Calculated properties

r2SCAN predicts that a phosphorus-on-sulfur substitution (P<sub>S</sub>) (site 2 of 5) in ordered Hg<sub>0.2</sub>Mg<sub>0.8</sub>S (space group Cm, monoclinic) (1 out of 15) has a lattice constant a of 6.992 Å, a lattice constant b of 4.040 Å, a lattice constant c of 16.63 Å, a mean distance from the doped site to its 4 nearest neighbours of 2.461 Å and a change in volume per atom of -0.033 %.
HSE06@PBE predicts that Cd3Ga2GeO8 (space group Cm) has a calculated band gap of 2.01 eV.
GW (G₀W₀@PBEsol) gives Hf<sub>2</sub>S<sub>4</sub>Se<sub>2</sub>Zr (space group C2/m, monoclinic) a calculated band gap of 1.25 eV.
PBE+D3(BJ) gives Zn substituting for Al (next to 1 Al and 3 S) in Al2SeS (space group P-6m2) (1 in 16) (remark: doubtful: the moment doesn't fit the electron count, so bands are partly filled on this k-mesh) a net spin moment of the cell of 0.557 μB and a largest spin moment on one atom of 0.029 μB.
rev-vdW-DF2 gives neutral sulfur on the platinum site (S<sub>Pt</sub>) (next to 3 S and 3 Se) in Pt<sub>2</sub>S<sub>2</sub>SeTe (space group P3m1, trigonal) (vs. pure elements, 24 atoms/cell) a formation energy of 1.77 eV.
PBEsol predicts that a (001) film of NiSi (about 8 Å thick, with Ti for the outermost Ni) has a density of states within about 0.2 eV of the Fermi level of 0.777 states/eV per atom.
PBEsol gives AgCl<sub>2</sub>Li (space group R-3m, rhombohedral) a formation energy of -1.13 eV per atom.
r2SCAN predicts that the (100) surface of HfNi2Si2 (space group I4/mmm) (3.7 Å film) has a density of states within about 0.2 eV of the Fermi level of 0.499 states/eV per atom.
AM05 predicts that Cd<sub>2</sub>S<sub>4</sub>SeZn<sub>3</sub> (space group R3m, rhombohedral) (remark: doubtful: it includes the strain energy of another functional's geometry) has a formation energy of -0.64 eV per atom.
PBE predicts that a silicon-on-gallium substitution (Si<sub>Ga</sub>) (site 2 of 3) in Al<sub>2</sub>As<sub>8</sub>Ga<sub>3</sub>In<sub>3</sub> (space group P3m1, trigonal) (1 out of 9) has a lattice constant a of 4.180 Å, a lattice constant c of 27.37 Å, a mean distance from the doped site to its 4 nearest neighbours of 2.475 Å and a change in volume per atom of 0.029 %.
PBE predicts that C<sub>5</sub>Mo<sub>6</sub> (space group C2/m, monoclinic) has a density of states within about 0.4 eV of the Fermi level of 0.600 states/eV per atom.
PBE predicts that neutral zinc on the magnesium site (Zn<sub>Mg</sub>) (site 2 of 2) in ordered Mg<sub>0.5</sub>Zn<sub>0.5</sub>O (space group P3m1, trigonal) (vs. pure elements, 32 atoms/cell) has a formation energy of 2.40 eV.
PBE predicts that a chlorine-on-oxygen substitution (Cl<sub>O</sub>) in Bi<sub>2</sub>O<sub>2</sub>S (space group I4/mmm, tetragonal) (1 out of 10) (remark: doubtful: it includes the strain energy of another functional's geometry) has a substitution energy of 2.70 eV.
HSE06@PBE gives ordered In<sub>0.5</sub>Al<sub>0.5</sub>Sb(11-20) (space group R3m, rhombohedral) (film 9.1 angstroms in thickness) an ionization energy of 5.00 eV.
PBEsol predicts that a neutral hydrogen interstitial defect (H<sub>i</sub>) in rutile (O<sub>2</sub>Ti) (24-atom cell, Ti-rich growth conditions) has a formation energy of 0.16 eV.
PBEsol gives a neutral tin vacancy defect (v<sub>Sn</sub>) in a sheet of Sb<sub>2</sub>SnTe<sub>4</sub> (vs. pure elements, 28 atoms/cell) (remark: doubtful) a formation energy of 1.39 eV.
PBEsol predicts that an aluminum-on-cadmium substitution (Al<sub>Cd</sub>) in CdHgSeTe (space group R3m, rhombohedral) (1 out of 7) has a lattice constant a of 4.471 Å, a lattice constant c of 21.74 Å, a mean distance from the doped site to its 4 nearest neighbours of 2.520 Å and a change in volume per atom of -0.242 %.
PBE gives Ca6N2SbAs (space group Fm-3m) (remark: doubtful) a mean electronic relative permittivity of 10.51.
PET-OMat-S (machine-learned potential) predicts that In substituting for Ge (site 1 of 2) in Ge2SiN4 (space group Cc) (1 in 8) has a substitution energy of 2.15 eV.
PBE0@PBE predicts that C<sub>2</sub>GaTa(11-20) (space group R3m, rhombohedral) (film 3.4 angstroms in thickness) has an ionization energy of 4.97 eV.
PBE+D3(BJ) predicts that GaIn<sub>3</sub>Se<sub>2</sub>Te<sub>2</sub> (space group Cm, monoclinic) has a mean spacing of the layers of 8.517 Å.
PW91 gives the (110) surface of MgIn (space group P4/mmm) (11.6 Å film) (remark: doubtful: it includes the strain energy of another functional's geometry) a surface energy of 0.52 J/m².
LDA predicts that AlInMgO<sub>4</sub> (space group R3m, rhombohedral) (remark: doubtful) has a hole mass (harmonic mean over directions) of 2.496 m_e.
PBEsol gives Hg(11-20) (space group P6<sub>3</sub>/mmc, hexagonal) (film 16.2 angstroms in thickness) a surface energy of 0.28 J/m².